Computed values

crystal, symmetry, system, functional, "share of the lattice thermal conductivity that is tunnelling between modes at 300 K by the Boltzmann equation in r2SCAN, with one element's mass changed [%]", "share of the heat-carrying phonons' scattering that is by four-phonon collisions at 300 K by the Boltzmann equation in r2SCAN, with one element's mass changed [%]", "free path beyond which half of the heat is carried at 300 K by the Boltzmann equation in r2SCAN, with one element's mass changed [nm]", "lattice thermal conductivity along a at 300 K by the Boltzmann equation in r2SCAN, with one element's mass changed [W/(m K)]", "lattice thermal conductivity along b at 300 K by the Boltzmann equation in r2SCAN, with one element's mass changed [W/(m K)]", "lattice thermal conductivity along c at 300 K by the Boltzmann equation in r2SCAN, with one element's mass changed [W/(m K)]"
MgGaAlO4, P4122, "temperature: 300, mass of: Al, mass: 69.7", "Boltzmann equation in r²SCAN, with Al's mass set to 69.7", 1.60, 1.7, 210.6, 31.82, 31.82, 33.65